Compound, Symmetry, System, Theory, Remark, Formation energy [eV/atom]
NaBi₂, "Fd3̄m, No. 227", -, DFT (PBE), -, -0.13
NbReSe₄, "P6̄m2, No. 187", -, PBE+D3(BJ), -, -0.51
RuCo3Si8, C2/m, -, DFT (PBE), doubtful: it includes the strain energy of another functional's geometry, -0.38
TaNiSi, "F4̄3m, No. 216", -, revPBE, -, -0.32
NbTaSi₂, "Pmmm, No. 47", -, DFT-LDA, -, -0.33
HfSe₂, -, nanosheet, PW91, -, -1.39
TaNb₃CB₃, "R3m, No. 160", -, DFT (PBEsol), doubtful: it includes the strain energy of another functional's geometry, -0.69
MoAs, "P6₃/mmc, No. 194", -, MACE-MPA-0 (machine-learned potential), -, -0.20
BiTiO3, R3m, -, DFT (PBEsol), -, -2.11
CuSi₄, "Ccce, No. 68", -, r2SCAN meta-GGA, -, 0.40
YScAl₂N₄, "R3̄m, No. 166", -, DFT (PBEsol), -, -1.51
TaVCrC, P-3m1, -, DFT-LDA, -, -0.10
Ge₂In₂STe₄, "Cm, No. 8", -, DFT (PBEsol), -, -0.15
Li₂AgVO₃, "P4₂/mnm, No. 136", -, PBE+U, -, -1.71
InGaSe₂, "P6₃mc, No. 186", -, r²SCAN+rVV10, -, -0.64
WMoTe₄, "P6̄m2, No. 187", -, DFT-LDA, doubtful: it includes the strain energy of another functional's geometry, -0.16
PbV₂P₄O₁₄, "P1̄, No. 2", -, PBE+U, -, -2.65
TiSi2O6, C222, P2 order with 67% unlike pairs, MACE-MPA-0 (machine-learned potential), -, -3.02
PbCaZr₂O₆, "P4/mmm, No. 123", -, SCAN, -, -3.10
Ba₃PbSn₄O₁₂, "Pmm2, No. 25", -, DFT (PBE), doubtful: it includes the strain energy of another functional's geometry, -1.96
CuBe₄As₃, "P6̄m2, No. 187", -, AM05, doubtful: it includes the strain energy of another functional's geometry, 0.49
As₄SeS, "P3m1, No. 156", -, r²SCAN+rVV10, doubtful: it includes the strain energy of another functional's geometry, -0.02
PbCd₂Te₃, "P3m1, No. 156", -, DFT (PBEsol), -, -0.27
TaSbO₅, "C2/m, No. 12", -, DFT (PBEsol), doubtful: it includes the strain energy of another functional's geometry, -2.06